compound, case, theory, calculated bandgap [eV], measured
moganite (silicon dioxide), "uniaxially strained by +2% along [001], zero transverse strain", LDA, 5.64, unstrained SiO2 (phase not stated): band gap 9.0 eV (indirect)